Calculated properties

- hexagonal Be3SrO4 (P-62c), potassium substitutional on strontium (K_Sr), 1 in 6: GGA-PBEsol (remark: doubtful: the moment doesn't fit the electron count, so bands are partly filled on this k-mesh) total magnetization of the cell 0.852 μB, largest local magnetic moment (spin contribution) 0.104 μB
- triclinic BiSb3SeTe5 (P1): DFT-LDA calculated energy of the lowest unoccupied state relative to the highest occupied state 0.161 eV
- monoclinic Si4Ge3C (Pm): BLYP D(E) averaged from about 0.4 eV below to about 0.4 eV above EF 0.093 states/eV per atom
- NiFe (C2/m), (100) surface, 4.1 Å film: GGA-PBEsol average nearest-neighbor distance 2.388 Å, height difference between the highest and lowest nuclei in the film 2.123 Å, minimum distance between any two atoms 2.388 Å
- trigonal Al2Ta3Ti3C4 (P3m1): PET-OMAD-S (machine-learned potential) K0 168 GPa
- hexagonal GaRu3 (P6_3/mmc), neutral ruthenium-on-gallium antisite (Ru_Ga), 24-atom cell, Ga-rich: PET-MAD-S 1.6 (machine-learned potential) E_f -0.73 eV
- alpha-Ga4GeO8 (C2/m), aluminum substitutional on gallium (Al_Ga) (6-fold site), 1 in 8: r²SCAN substitution energy E_sub -3.13 eV
- tetragonal Sn4PbSe5 (I4/mmm): PET-OMat-S (machine-learned potential) frequency of the lowest Γ-point optical mode (negative values denote imaginary frequencies) -41.66 1/cm
- orthorhombic ordered Zr0.5Ti0.5Si2 (Amm2), nickel substitutional on silicon (Ni_Si) (site 4 of 4), 1 in 20: DFT-LDA (remark: doubtful: it includes the strain energy of another functional's geometry) substitution energy E_sub 0.03 eV
- Ge3Si3N8 (R3), Sb substituting for Ge, 1 in 6: PBE+D3 largest local magnetic moment (spin contribution) 0.482 μB
- monoclinic SnHfS4 (C2/m): GGA-PBEsol (remark: doubtful: it includes the strain energy of another functional's geometry) enthalpy of formation -0.97 eV atom⁻¹
- trigonal ordered SnSe0.5S1.5 (P-3m1), ultrathin sheet, 2 layers: r²SCAN+rVV10 IP 6.75 eV